Calculated properties

monoclinic TaHfSe4 (space group P2/m, No. 10)
functional: LDA
average volume per atom: 21.8 Å³ per atom

orthorhombic InAl3Sb2As2 (space group Cmm2, No. 35)
functional: MACE-MPA-0 (machine-learned potential)
formation enthalpy: -0.25 eV atom⁻¹

rhombohedral cobalt carbonate (space group R-3c, No. 167), iron-on-cobalt substitution, 1 in 8
functional: PBEsol
remark: doubtful: the moment doesn't fit the electron count, so bands are partly filled on this k-mesh
total spin moment ms of the cell: 1.403 Bohr magnetons
maximum site-projected spin moment: 3.638 Bohr magnetons

Sc2O3 (space group R-3c), As substituting for O, 1 in 24
functional: RPBE
remark: doubtful: it includes the strain energy of another functional's geometry
substitution energy E_sub: 8.17 eV

monoclinic ordered Zr0.5Ti0.5S3 (space group Pm, No. 6)
functional: PBE+D3(BJ)
average nearest-neighbor distance around Ti (CN = 8): 2.529 Å
average nearest-neighbor distance around Zr (CN = 8): 2.605 Å

orthorhombic MoWTaSi6 (space group Fmm2, No. 42)
functional: PBEsol
density of electronic states g(E) within roughly 0.2 eV on either side of the Fermi level: 0.275 states/eV per atom

boron nitride, two-dimensional structure
functional: HSE06@PBE
calculated band gap: 5.63 eV

rhombohedral CdHg4SeTe4 (space group R3m, No. 160), (11-20) facet, 6.8 Å film
functional: PBE+D3(BJ)
calculated band gap: 1.24 eV

trigonal TiPI (space group P3m1, No. 156), sulfur-on-phosphorus substitution, 1 in 9
functional: r²SCAN
total spin moment ms of the cell: 1 Bohr magnetons
maximum site-projected spin moment: 0.191 Bohr magnetons

LiPF6 (space group R-3), neutral Li interstitial, under +3% of biaxial strain in the (0001) plane (on the ordered crystal's own axes), 32-atom cell
functional: PBE
max. displacement of host atoms: 0.281 Å

Mg6S3Te2Se (space group P31m), (10-10) surface, 12.8 Å film
functional: PBEsol+D3(BJ)
remark: doubtful: it includes the strain energy of another functional's geometry
surface energy γ: 0.55 J m⁻²

wurtzite InN (space group P63mc), (10-10) surface, 6.2 Å film
functional: PBEsol
remark: doubtful: it includes the strain energy of another functional's geometry
surface energy γ: 1.29 J m⁻²

monoclinic Hf2S2SeTe (space group Pm, No. 6)
functional: PBE+D3(BJ)
unit cell dimension a: 6.251 Å
b-axis lattice constant: 3.578 Å
c-axis length: 12.95 Å

tetragonal In3ScTe4 (space group I-42m, No. 121), (100) facet, 4.1 Å film
functional: PBE
calculated Eg^dir: 1.018 eV

tetragonal Sn2Tl3CsCl12 (space group P-4m2, No. 115)
functional: r²SCAN
ρ_calc: 4.495 g/cm³
average nearest-neighbor distance: 2.695 Å
unit cell dimension a: 7.171 Å
c-axis length: 10.12 Å
average nearest-neighbor distance around Tl (CN = 12): 3.573 Å
average nearest-neighbor distance around Cs (CN = 12): 3.620 Å

monoclinic ordered Si0.5Ge0.5 (space group Cm, No. 8)
functional: revPBE
remark: doubtful: the k-points may have missed a band edge, or a crossing of bands
calculated max. energy gap near EF: 0.672 eV
calculated energy gap between occupied and unoccupied states: 0.672 eV
experiment: Si0.5Ge0.5 (alloy, amorphous): optical gap 1.45 eV (film, hydrogenated a-Si,Ge:H, about 50 at.% Ge, glow discharge, Tauc plot)

rhombohedral Sn6Cu3Au2Pd (space group R3, No. 146)
functional: PBEsol
density of electronic states g(E) within roughly 0.4 eV on either side of the Fermi level: 0.337 states/eV per atom

orthorhombic antimony selenide (space group Pnma, No. 62), two-dimensional structure, 2 layers
functional: LDA
calculated Eg^dir: 0.826 eV
experiment: bulk Sb2Se3 (orthorhombic, Pnma): smallest direct gap 1.17 eV (298 K)

orthorhombic In2PBr (space group Pmn2_1, No. 31)
functional: PBE+D3(BJ)
remark: without LO-TO splitting
highest Γ-point phonon frequency: 282 1/cm

Cu2ZnSnS4 (space group I-42m), Al substituting for Sn, 1 in 4
functional: PBEsol+D3
remark: doubtful
calculated max. energy gap near EF: 0.375 eV

hexagonal thallium (space group P6_3/mmc, No. 194), lead at a substitutional site, under -1% of biaxial strain in the (0001) plane, 1 in 36
functional: PBE
unit cell dimension a: 3.581 Å
c-axis length: 5.627 Å
mean dopant–neighbour distance over the 12 closest atoms: 3.531 Å
atomic volume change ΔΩ/Ω0: -0.131 %

triclinic Zn12SeSTe10 (space group P1, No. 1)
functional: r²SCAN
directionally averaged hole effective mass (harmonic mean): 0.285 m_0
E_mix (ref. Zn6SeTe5 and Zn6STe5, both C2): 0.205 meV/atom

In3NP2 (space group Pm)
functional: PBEsol
average volume per atom: 21.6 Å³ per atom

hexagonal Sn5Ba (space group P6/mmm, No. 191), (11-20) facet, 5.3 Å film
functional: r²SCAN
remark: doubtful
density of electronic states g(E) within roughly 0.2 eV on either side of the Fermi level: 0.291 states/eV per atom

orthorhombic PdBa2O3 (space group Immm, No. 71), neutral palladium vacancy, 30-atom cell, from the pure elements
functional: r²SCAN
remark: doubtful: it includes the strain energy of another functional's geometry
defect formation enthalpy ΔHf: 2.02 eV

hexagonal NbTa2N3 (space group P-62c, No. 190), (10-10) facet, 9.1 Å film
functional: PBE
density of electronic states g(E) within roughly 0.2 eV on either side of the Fermi level: 0.474 states/eV per atom

tetragonal Pb3STe2 (space group I4/mmm, No. 139), (100) facet, 6.7 Å film
functional: LDA
work function φ: 4.40 eV

hexagonal silicon carbide (space group P6_3/mmc, No. 194), (10-10) facet, 12.5 Å film
functional: non-SCC DFTB (tight binding)
surface energy γ: 1.43 J m⁻²
experiment: SiC (phase not stated): mean surface energy 2.8 J/m² (ceramic)

rock-salt HfC (space group Fm-3m), (001) surface, 20.9 Å film
functional: LDA
remark: doubtful: it includes the strain energy of another functional's geometry
surface energy γ: 2.22 J m⁻²
experiment: HfC (phase not stated): mean surface energy 1.825 J/m² (1773 K, multiphase equilibrium)

cubic ordered Sc0.25In0.75N (space group Pm-3m, No. 221)
functional: LDA
B0: 190 GPa

orthorhombic SnZnCdO4 (space group Imma, No. 74)
functional: LDA
formation enthalpy: -1.60 eV atom⁻¹

Ga6Te2SSe3, sheet
functional: LDA
remark: doubtful: it includes the strain energy of another functional's geometry
mixing energy relative to isostructural Ga2TeSe and Ga2SSe sheets: -10.37 meV/atom